DFT results

Within r²SCAN+rVV10, a CuAu(101)/TaN-terminated TaN(11−21) (ε-TaN type) stack is found to have a W<sub>sep</sub> of 2.57 J/m2, an interfacial work of adhesion (bounded above by 2γ of the metal) of 2.57 J/m2, a Young's contact angle of 34.0 ° and an equilibrium interface separation d<sub>eq</sub> of 2.10 Å.
Within r²SCAN+rVV10, cubic Ta(100) on top of rhombohedral MgPSe<sub>3</sub>(0001) is found to have a minimum atom–atom distance between film and substrate of 2.38 Å and an interface dipole Δ of -1.26 eV.
ZnBe<sub>3</sub>Te<sub>4</sub> (space group P-43m, #215) was studied in r²SCAN, where its incompressibility equals 57 GPa.
Within r²SCAN+rVV10 with HSE06 band edges, Fm-3m HfN(100) on P212121 Ag2SiO3(001) (remark: this method failed a lab check: a barrier's change between two metals on one substrate) is found to have a barrier height Φ<sub>Bn</sub> of 0.252 eV and a barrier height Φ<sub>Bp</sub> of 1.77 eV.
Within r²SCAN+rVV10 with HSE06 band edges, an orthorhombic BaCl<sub>2</sub>(001)/trigonal SiO<sub>2</sub>(10-10) junction is found to have a valence band step from SiO<sub>2</sub> to BaCl<sub>2</sub> of 1.06 eV and a conduction band step from SiO<sub>2</sub> to BaCl<sub>2</sub> of -0.558 eV.
Within r²SCAN+rVV10, orthorhombic AgCuS(010) on top of cubic C(100) is found to have a minimum atom–atom distance between film and substrate of 1.80 Å and an interface dipole Δ of 0.0231 eV.
Within r²SCAN+rVV10, cubic ZnSe(100) on top of monoclinic HfSe<sub>3</sub>(001) is found to have a W<sub>sep</sub> of 0.301 J/m2, a minimum atom–atom distance between film and substrate of 2.96 Å and an interface dipole Δ of 0.600 eV.
Within r²SCAN+rVV10 with HSE06 band edges, R-3 MgTiO3(0001) on R-3m Bi2Te3(0001) is found to have a valence band step from Bi<sub>2</sub>Te<sub>3</sub> to MgTiO<sub>3</sub> of -1.32 eV and a conduction band step from Bi<sub>2</sub>Te<sub>3</sub> to MgTiO<sub>3</sub> of 3.69 eV.
Within r²SCAN+rVV10, cubic TiN(100) on top of orthorhombic TcP<sub>3</sub>(100) (remark: this method failed a lab check: work of separation) is found to have a W<sub>sep</sub> of 1.35 J/m2.
In(101) on W2C(101) (ζ-Fe2N structure) was studied in r²SCAN+rVV10, where its W<sub>sep</sub> equals 2.45 J/m2, its interfacial work of adhesion (bounded above by 2γ of the metal) equals 1.03 J/m2, its Young's contact angle equals 0 ° and its equilibrium interface separation d<sub>eq</sub> equals 2.00 Å.
the hexagonal Ti<sub>3</sub>Al(0001)/orthorhombic SnWO<sub>4</sub>(010) interface was studied in r²SCAN+rVV10 with HSE06 band edges (remark: this method failed a lab check: a barrier's change between two metals on one substrate), where its barrier height Φ<sub>Bn</sub> equals -0.00924 eV and its barrier height Φ<sub>Bp</sub> equals 1.79 eV.
Within HSE06 + spin-orbit coupling, the Cd<sub>0.4375</sub>Mg<sub>0.5625</sub>S/Zn<sub>0.5625</sub>Mg<sub>0.4375</sub>S<sub>0.5625</sub>Se<sub>0.4375</sub> interface (substrate: GaAs(001)) is found to have a conduction band step from Cd<sub>0.4375</sub>Mg<sub>0.5625</sub>S to Zn<sub>0.5625</sub>Mg<sub>0.4375</sub>S<sub>0.5625</sub>Se<sub>0.4375</sub> of 0.400 eV, a valence band step from Zn<sub>0.5625</sub>Mg<sub>0.4375</sub>S<sub>0.5625</sub>Se<sub>0.4375</sub> to Cd<sub>0.4375</sub>Mg<sub>0.5625</sub>S of -0.483 eV, a calculated E<sub>g</sub>(Cd<sub>0.4375</sub>Mg<sub>0.5625</sub>S) of 3.26 eV and a calculated E<sub>g</sub>(Zn<sub>0.5625</sub>Mg<sub>0.4375</sub>S<sub>0.5625</sub>Se<sub>0.4375</sub>) of 3.17 eV.
Within r²SCAN+rVV10, cubic Ag(111) on top of cubic MgAl<sub>2</sub>O<sub>4</sub>(111), lattice match 3 is found to have a minimum atom–atom distance between film and substrate of 2.31 Å and an interface dipole Δ of 2.43 eV.
Within r²SCAN+rVV10, cubic SiGe(110) on top of rhombohedral NaYS<sub>2</sub>(10-14) is found to have a W<sub>sep</sub> of 0.572 J/m2, a minimum atom–atom distance between film and substrate of 2.30 Å and an interface dipole Δ of 1.58 eV.
NaSnSe<sub>2</sub> (space group P-1, #2) (NM calculation) was studied in r²SCAN, where its volume equals 30.4 Å³/atom.
Cmcm Y3Ge4(001) on I4/mcm TlInSe2(100) was studied in r²SCAN+rVV10, where its minimum atom–atom distance between film and substrate equals 2.76 Å and its interface dipole Δ equals -1.45 eV.
Within r²SCAN+rVV10 with HSE06 band edges, SnS/PtTeSe bilayer is found to have a conduction band step from PtTeSe to SnS of 1.12 eV.
hexagonal Ti(0001) on top of orthorhombic Sb<sub>2</sub>S<sub>3</sub>(101) was studied in r²SCAN+rVV10, where its minimum atom–atom distance between film and substrate equals 2.33 Å and its interface dipole Δ equals -0.553 eV.
Within r²SCAN+rVV10, I41/amd Sn(110) on Pnma Ni3B(001) is found to have a W<sub>sep</sub> of 3.12 J/m2, a minimum atom–atom distance between film and substrate of 2.46 Å and a contact potential difference (CPD) of -0.299 eV.
TiCrC2 (space group P63/mmc) was studied in r²SCAN, where its largest site-resolved magnetic moment equals 0.62 μB, its saturation magnetisation μ_0M_s equals 0.00 T, its spin polarization ratio at the Fermi energy (absolute value) equals 0.00 % and its lowest energy among non-FM spin configurations, referenced to FM equals -5 meV per magnetic atom.
Nb<sub>3</sub>Fe<sub>8</sub>Al (space group P3m1, #156) was studied in r²SCAN, where its mass density equals 7.79 g/cc, its energy above the lowest-energy combination of other phases equals 42 meV/atom, its atomization energy per atom equals 5.09 eV per atom and its Fermi-level density of states equals 0.76 per eV per atom.
cubic CaS(100) on top of tetragonal BaHfN<sub>2</sub>(001), lattice match 2 was studied in r²SCAN+rVV10, where its W<sub>sep</sub> equals 0.389 J/m2, its minimum atom–atom distance between film and substrate equals 3.13 Å and its interface dipole Δ equals 0.396 eV.
Within r²SCAN, Bi<sub>3</sub>Ta deposited on amorphous Al<sub>2</sub>O<sub>3</sub> (remark: a learned potential made the glass; this method failed a lab check: effective work function on HfO₂) is found to have an effective gate work function φ<sub>m</sub>,eff of 4.50 eV.
Within HSE06 + spin-orbit coupling, the In<sub>0.1875</sub>Al<sub>0.5</sub>Ga<sub>0.3125</sub>N/GaN interface (substrate: In<sub>0.1875</sub>Al<sub>0.8125</sub>N(0001)) is found to have a conduction band step from In<sub>0.1875</sub>Al<sub>0.5</sub>Ga<sub>0.3125</sub>N to GaN of -0.0194 eV, a calculated E<sub>g</sub>(In<sub>0.1875</sub>Al<sub>0.5</sub>Ga<sub>0.3125</sub>N) of 3.37 eV and a calculated E<sub>g</sub>(GaN) of 3.22 eV.